Calculated properties

| Compound | System | Theory | Remark | Result |
|---|---|---|---|---|
| sapphire (Al2O3) | C–C complex (C_Al–C_Al), charge -2 | r²SCAN | such values missed their lab check, which had only other elements | initial-state Al 2p binding-energy shift from the perfect crystal (mean over 2 atoms 2.8 Å from the defect's centre) -0.53 eV; initial-state Al 2p binding-energy shift from the perfect crystal (mean over 2 atoms 3.5 Å from the defect's centre) -1.08 eV |
| wurtzite AlN | C interstitial, charge +2 | r²SCAN | such values missed their lab check, which had only other elements | initial-state Al 2p binding-energy shift from the perfect crystal (one atom 1.9 Å from the defect's centre) 1.14 eV; initial-state Al 2p binding-energy shift from the perfect crystal (one atom 2.5 Å from the defect's centre) 1.63 eV; initial-state Al 2p binding-energy shift from the perfect crystal (mean over 2 atoms 2.6 Å from the defect's centre) 1.62 eV; initial-state Al 2p binding-energy shift from the perfect crystal (one atom 3.3 Å from the defect's centre) 0.82 eV |